compound; space group; system; method; work function [eV]; lab value
Pt5La (10-10) surface; No. 191; terminated by LaPt over Pt; r2SCAN; 3.50; -
CsCl-type ZnYb (111) surface; -; terminated by Yb over Zn; r2SCAN; 2.56; -
tricobalt boride (010) surface; No. 62; terminated by CoB over Co; r2SCAN; 4.77; -
LaZn4; Cmcm; (001) surface, ending in LaZn2 over 2 Zn; r2SCAN; 3.11; -
tetragonal Mn3Ge; I4/mmm; (101) surface, ending in half a plane of Mn over Ge; r2SCAN; 3.78; -
C14 Be2W (10-11) surface; -; terminated by half a plane of W over WBe; r2SCAN; 4.23; -
Zr3C2O (10-1) surface; No. 12; terminated by Zr3C2O over Zr3C2O; r2SCAN; 2.60; -
ordered Zr0.75Ti0.25Zn2 (10-11) surface; No. 160; terminated by Zr over 3 Zn and Ti; r2SCAN; 3.89; -
Bi5InLa2 (010) surface; No. 65; terminated by La over 2 Bi; r2SCAN+rVV10; 3.65; -
CuPt2Mn (001) surface; No. 123; terminated by MnCu over 2 Pt; r2SCAN; 3.95; -
InAu3Mg2Y3 (131) surface; No. 38; terminated by MgAu over Y; r2SCAN; 3.75; -
copper manganite (101) surface; No. 141; terminated by Mn over Cu; r2SCAN; 3.36; -
Mo2N; I41/amd; (110) surface, ending in Mo2N over Mo2N; r2SCAN; 4.09; Mo2N (phase not stated): work function = 5.33 eV
Cu5Mg13Y5 (021) surface; No. 63; terminated by Mg over Mg, Mg (out of YMg2Cu), Mg, Cu, YMg, YMgCu (out of YMg2Cu) and Mg; r2SCAN; 3.36; -
Hf2Ta2C3; C2/m; (100) surface, ending in C over HfTa; r2SCAN; 5.32; -
Sn2Ru (110) surface; No. 140; terminated by half a plane of Sn over Sn; r2SCAN; 4.40; -
TaRu3; P-6m2; (0001) surface, ending in Ta over Ru; r2SCAN; 5.27; -
Ge5Te6 (10-1) surface; No. 12; terminated by Ge5Te6 over Ge5Te6; r2SCAN+rVV10; 4.94; -
Pt5SnSi; P4/mmm; (001) surface, ending in half a plane of PtSn over 2 Pt; r2SCAN; 4.50; -
V6C5 (0001) surface; No. 151; terminated by 3 V over 3 C; r2SCAN; 4.63; -
V3C2; R-3c; (0001) surface, ending in C over 3 V; r2SCAN; 5.16; -
Cr2Mn3Te8 (10-10) surface; No. 164; terminated by half a plane of Te over 2 Te and MnCr2; r2SCAN+rVV10; 5.18; -
LaYNiPd; Amm2; (001) surface, ending in Y over Ni; r2SCAN; 2.79; -
ReEuBa2O6 (110) surface; No. 225; terminated by 2 O over Ba2EuReO2; r2SCAN; 2.82; -
Zn12Dy (110) surface; No. 139; terminated by half a plane of Zn over 2 Zn and 2 Zn; r2SCAN; 4.42; -
simple cubic barium bismuth oxide (210) surface; -; terminated by BaO over BiO2; r2SCAN; 3.26; -
AlTa7N8; Fm-3m; (331) surface, ending in 2 N over 4 Ta; r2SCAN; 4.09; -
GaPtPdSc (100) surface; No. 216; terminated by half a plane of PdPt over ScGa; r2SCAN; 4.43; -
Pt4La3 (11-20) surface; No. 148; terminated by Pt over La; r2SCAN; 3.13; -
Ba6PdCu; P-31c; (10-11) surface, ending in Ba over Ba, Ba and Pd; r2SCAN; 2.27; -
CaPdPb; P-62m; (10-10) surface, ending in half a plane of CaPdPb over Pb; r2SCAN; 3.63; -
Zn2Ir2RuMgY3 (011) surface; No. 38; terminated by Ir over Y; r2SCAN; 3.60; -